First-principles data

formula	symmetry	case	theory	remark	result
a-Si$_{3}$N$_{4}$	-	reaction Si-N + H2S → Si-SH + H-N of one molecule with one Si-N bond, single 1.82 Å bond picked for low TS energy, attacked Si 4-fold coordinated by N, leaving N 3-fold coordinated by Si with its other bonds at 90° and 134° to this one	PBE0-D3(BJ) on r2SCAN+rVV10 geometries	a learned potential made the glass; the highest of 2 saddles	computed E$_{g}$(Γ) at the transition state 5.28 eV
niobium trialuminide (NbAl$_{3}$)	I4/mmm	interstitial fluorine atom (F$_\text{i}$), p(HF) = p(H$_{2}$) = 1 bar, assuming no compound formation	r2SCAN+rVV10 on rescaled r2SCAN geometries	not checked against measurements	log₁₀ solubility of F (F/host atomic ratio) at 100 °C -31.4; log₁₀ solubility of F (F/host atomic ratio) at 400 °C -19.3; log₁₀ solubility of F (F/host atomic ratio) at 800 °C -13.7
InGaZnO$_{4}$ in a low-density amorphous state at 5.24 g/cm³	-	In atom (with a share of the trapped electrons; neighbours O at 2.10, 2.13 and 2.25 Å; nearest metal In at 3.03 Å; 3.24 Å from the defect) at an O vacancy holding one H (charge -1; as H on metal; the missing O was bonded to 2 Ga and 2 Zn; nearest metals Ga at 1.8 Å, Zn at 2.5 Å, Ga at 2.9 Å, In at 3.3 Å and Zn at 3.5 Å)	DFT (r2SCAN)	such values missed their lab check, which had only other elements; a learned potential made the glass; it may ionize in a larger cell; metals trap two of the electrons, and in HSE06 such forms are almost never as stable as charge +1; includes a lasting rearrangement of the glass	¹¹⁵In NQCC (C_Q) 267 MHz; quadrupolar asymmetry parameter η$_{Q}$ 0.81
rutile-type TiO$_{2}$–SiO$_{2}$ superlattice with (101) interfaces	-	1 cation planes alternating with 1, P21 cell under zero external stress	r2SCAN+rVV10	not checked against measurements	fraction of O character at the top of the valence band 0.99; CBM Ti fraction 0.86; CBM O fraction 0.10
elementary step CNH* → CN* + H* on the Si-terminated (011) surface of MnP-type RhSi (axes b < a < c)	-	-	r2SCAN+rVV10//rev-vdW-DF2	not checked against measurements	reaction energy for separately adsorbed reactants and products -0.15 eV
Mo–Hf pair (neutral atoms, isolated)	-	lowest state found, E(AB) − E(A) − E(B)	scalar-relativistic r2SCAN	not checked against measurements; lacks spin-orbit coupling, which matters here	V(r = 1.1 Å) 124.9 eV; V(r = 1.2 Å) 74.93 eV; V(r = 1.3 Å) 44.31 eV; V(r = 1.4 Å) 25.42 eV; V(r = 1.5 Å) 13.87 eV; V(r = 1.6 Å) 6.995 eV
zinc(II) selenide (ZnSe)	F$\bar{4}$3m	shear displacement of 1/2[1$\bar{1}$0] across the (111) slip plane, shuffle set, 3% compressive strain normal to the slip plane, including work against the constant normal stress	PBEsol on r2SCAN geometries	not checked against measurements	unstable stacking energy, atoms relaxed only perpendicular to the fault plane 804 mJ/m²
amorphous ternary oxide containing indium and zinc in a mole ratio of 1 to 5	-	Zn atom (bonded to 4 O at 1.90 to 2.01 Å), defect-free, melt-quenched sample 1	r2SCAN with semicore states	such values missed their lab check; a learned potential made the glass	⁶⁷Zn quadrupolar coupling constant C_Q -13.6 MHz